| formula | case | theory | dTS(Si–Si) of the breaking bond [Å] | TS imaginary mode frequency with a frozen slab (absolute value) [cm^-1] | net adsorbate charge at the transition state from Bader analysis [e] | zero-point energy contribution to the forward activation barrier [eV] |
|---|---|---|---|---|---|---|
| SiH₃SiH₂* + SiH₃* formation from Si₃H₈* on the (210) plane of HfSi with a terminating Si layer (unit cell edges b < c < a) | - | rev-vdW-DF2 | 2.88 | 20 | -1.48 | -0.02 |
| the reaction Si3H8* → SiH3SiH2* + SiH3* on Si-terminated NiSi2(111) precovered with 15.6 Si per nm² | 1.15 nm² cell | rev-vdW-DF2 | 2.65 | 285 | -0.10 | -0.04 |
| reaction Si2H6* → 2 SiH3* on Si-terminated IrSi(011) (axes b < a < c) precovered with 7.6 Si per nm² | lateral cell area: 1.57 nm² | rev-vdW-DF2 | 2.47 | 159 | 0.00 | -0.03 |